Calculated properties

Within r²SCAN, tantalum dihydride (TaH2) (P63mc, hexagonal) is found to have a formation energy of -0.14 eV per atom. Within an independent-particle absorption spectrum (r2SCAN, shifted to HSE06's gap), Ba2SrNbO5(OH) (P1) (gap: HSE06, wavelength: 1064, thickness: 500) is found to have a calculated height of the onset of absorption above the band gap of 0.36 eV, a refractive index at 1064 nm of 1.95 and a birefringence at 1064 nm of 0.066.